First-principles data

Within r²SCAN, MgAlSi in Pnma is found to have an interband ε2 (3 eV) of 31 and an interband ε2 (5 eV) of 4.8.

Sc3SnCN in P-3m1 was studied in r²SCAN, where its mean Bader charge (Sc) equals 1.68 e, its mean Bader charge (Sn) equals -0.99 e, its mean Bader charge (C) equals -2.09 e and its mean Bader charge (N) equals -1.97 e.

Within r²SCAN, Na2LiHgF6 in P1 is found to have a magnetic moment of 0.10 μB per atom.

Within r²SCAN, YMgNi10 in Pmmm is found to have a nearest neighbours (Ni–Ni) of 2.36 Å, a nearest neighbours (Mg–Ni) of 2.66 Å and a nearest neighbours (Y–Ni) of 2.79 Å.